{"formula": "Pd4TeSe7", "sg": "R3", "xc": "PET-OMAD-S (machine-learned potential)", "transverse sound velocity vt of the polycrystalline aggregate [km s⁻¹]": 1.635, "θD from the mean sound velocity [K]": 203.0}
{"formula": "Sn4AsP3", "sg": "Pm-3m", "xc": "PET-OMAD-S (machine-learned potential)", "transverse sound velocity vt of the polycrystalline aggregate [km s⁻¹]": 2.542, "θD from the mean sound velocity [K]": 303.0}
{"formula": "K4HfZrF12", "sg": "C2", "xc": "SevenNet-l3i5 (machine-learned potential)", "transverse sound velocity vt of the polycrystalline aggregate [km s⁻¹]": 2.073, "θD from the mean sound velocity [K]": 279.3}
{"formula": "MgZnSc2Al2O8", "sg": "Imm2", "xc": "SevenNet-l3i5 (machine-learned potential)", "transverse sound velocity vt of the polycrystalline aggregate [km s⁻¹]": 4.464, "θD from the mean sound velocity [K]": 666.9}
{"formula": "In2AlGaS6", "sg": "R3", "xc": "PET-MAD-S 1.6 (machine-learned potential)", "transverse sound velocity vt of the polycrystalline aggregate [km s⁻¹]": 2.556, "θD from the mean sound velocity [K]": 316.0}
{"formula": "CaSn3Te4", "sg": "Pm-3m", "xc": "PET-MAD-S 1.6 (machine-learned potential)", "transverse sound velocity vt of the polycrystalline aggregate [km s⁻¹]": 1.954, "θD from the mean sound velocity [K]": 202.9}
{"formula": "Fe4Cu2PtNi", "sg": "Amm2", "xc": "EAM (force field)", "transverse sound velocity vt of the polycrystalline aggregate [km s⁻¹]": 1.968, "θD from the mean sound velocity [K]": 290.8}
{"formula": "BaSr2Pt3Sb3", "sg": "R32", "xc": "PET-MAD-S 1.6 (machine-learned potential)", "transverse sound velocity vt of the polycrystalline aggregate [km s⁻¹]": 1.584, "θD from the mean sound velocity [K]": 174.4}
{"formula": "Mg3Zn3Te2Se4", "sg": "Cm", "xc": "PET-OMat-S+D3(BJ) (machine-learned potential)", "transverse sound velocity vt of the polycrystalline aggregate [km s⁻¹]": 1.989, "θD from the mean sound velocity [K]": 223.8}
{"formula": "LiCuHgI4", "sg": "P222", "xc": "PET-OMat-S (machine-learned potential)", "transverse sound velocity vt of the polycrystalline aggregate [km s⁻¹]": 1.136, "θD from the mean sound velocity [K]": 114.0}
{"formula": "TaNbP2", "sg": "Pc", "xc": "PET-MAD-S 1.6 (machine-learned potential)", "transverse sound velocity vt of the polycrystalline aggregate [km s⁻¹]": 3.362, "θD from the mean sound velocity [K]": 442.6}
{"formula": "Al3GaAs4", "sg": "P-43m", "xc": "PW91", "transverse sound velocity vt of the polycrystalline aggregate [km s⁻¹]": 3.185, "θD from the mean sound velocity [K]": 367.0}